PBE0-D3(BJ) predicts that the gas-phase reaction Si(iBu)F3 → SiHF3 + Me2C=CH2 (remark: not checked against measurements) has an activation enthalpy at 298 K (one step) of 292.4 kJ/mol and an activation entropy at 298 K and 1 bar (one step) of -14 J/(mol K).

PW6B95-D3(BJ)//ωB97X-D3(BJ) predicts that the exchange reaction SiH3N(CH3)2(g) + BCl3(g) → SiH2ClN(CH3)2(g) + BHCl2(g) (remark: not checked against measurements) has an activation enthalpy at 298 K (from separated reactants, singlet path) of 34.1 kJ/mol.

PW6B95-D3(BJ)//ωB97X-D3(BJ) predicts that the gas-phase oxidative addition Mo(CH2CHCH2)Cp(CO) + SiH2Cl2 → Mo(CH2CHCH2)(SiH2Cl)CpCl(CO) (remark: the same calculation in ωB97M-V missed its lab check on activation energies; part of the path wasn't followed, so the barrier may be higher) has an activation enthalpy at 298 K (from separated reactants, singlet path) of -36.7 kJ/mol.

r2SCAN-D4//ωB97X-D3(BJ) predicts that the exchange reaction SiH3N(CH3)2(g) + SiH2I2(g) → SiH3I(g) + SiH2IN(CH3)2(g) (remark: not checked against measurements) has an activation enthalpy at 298 K (from separated reactants, singlet path) of 46.9 kJ/mol.

r2SCAN-D4//PBE0-D3(BJ) predicts that the gas-phase reaction ZnI2 + HF → ZnFI + HI (remark: not checked against measurements; the saddle lies below the separated products; the barrier from the reactants' complex may be much higher) has an activation enthalpy at 298 K (one step, from separated reactants) of 47.3 kJ/mol.

ωB97M-V//ωB97X-D3(BJ) gives the protolytic elimination of CH4 from B(CH3)3 + HCl to form BCl(CH3)2 in the gas phase (remark: this method missed its lab check on activation energies) an activation enthalpy at 298 K (from separated reactants, singlet path) of 76.6 kJ/mol.

ωB97M-V//ωB97X-D3(BJ) predicts that the gas-phase reaction Mo(MeCp)(CO)(NO) + cyclo[NHSiH2NHSiH2] → MoH(cyclo[NSiH2NHSiH2])(MeCp)(CO)(NO) (second reactant: a molecular model of a silazane ring of two Si; surface modeled: silicon nitride) (remark: not checked against measurements; a structure keeps a stray imaginary mode) has an activation enthalpy at 298 K (from separated reactants, singlet path) of -13.4 kJ/mol.

PBE0-D3(BJ) gives the gas-phase reaction SiMe3(NMe2) + NH3 → SiMe2(NH2)(NMe2) + CH4 (remark: not checked against measurements; the barrier from the reactants' complex may be much higher) an activation enthalpy at 298 K (one step, from separated reactants) of 198.6 kJ/mol and an activation entropy at 298 K and 1 bar (one step, from separated reactants) of -161 J/(mol K).

CCSD(T)//PBE0-D3(BJ) gives the gas-phase reaction BMe2(NEtMe) → BMe2(NHMe) + C2H4 (remark: not checked against measurements) an activation enthalpy at 298 K (one step) of 343.6 kJ/mol.

PW6B95-D3(BJ)//ωB97X-D3(BJ) gives gas-phase protolytic ligand exchange between Rh(CH2CHCH2)3 and CH3CH(CH3)OH forming Rh(CH3CH(CH3)O)(CH2CHCH2)2 and CH3CHCH2 (remark: the same calculation in ωB97M-V missed its lab check on activation energies; the saddle lies below the separated products) an activation enthalpy at 298 K (from separated reactants, singlet path) of 53.1 kJ/mol.

CCSD(T)//PBE0-D3(BJ) gives the gas-phase reaction SiMeCl3 + NH3 → SiCl3(NH2) + CH4 (remark: not checked against measurements; the barrier from the reactants' complex may be much higher) an activation enthalpy at 298 K (one step, from separated reactants) of 213.3 kJ/mol.

ωB97M(2)//PBE0-D3(BJ) predicts that the gas-phase reaction MoCl4(PMe3)2 + H2 → MoHCl3(PMe3)2 + HCl (remark: not checked against measurements; oxidative addition wasn't searched) has an activation enthalpy at 298 K (one step, from separated reactants) of 105.1 kJ/mol.